First-principles data

Q: What does PET-OMat-S (machine-learned potential) give for Ga3SbAs2 (P3m1, no. 156)?
A: The G_VRH is 32.82 GPa, the E_VRH is 81.46 GPa, the elastic constant C11 is 99.63 GPa, the elastic constant C12 is 30.64 GPa, the elastic constant C13 is 25.23 GPa and the elastic constant C33 is 110.4 GPa.

Task: estimate the PET-OMat-S (machine-learned potential) result for Hf4Zn3 (P6/mmm, no. 191).
Answer: G_VRH 46.82 GPa, E_VRH 121.8 GPa, elastic constant C11 171.1 GPa, elastic constant C12 78.74 GPa, elastic constant C13 59.75 GPa and elastic constant C33 179.8 GPa

Task: estimate the PET-OMat-S (machine-learned potential) result for Sc7V (P-6m2, no. 187).
Answer: G_VRH 20.42 GPa, E_VRH 54.55 GPa, elastic constant C11 78.94 GPa, elastic constant C12 52.79 GPa, elastic constant C13 34.74 GPa and elastic constant C33 95.97 GPa

Q: What does MACE-MPA-0 (machine-learned potential) give for Pt3IrGeSi3 (Pm, no. 6)?
A: The G_VRH is 70.74 GPa and the E_VRH is 189.4 GPa.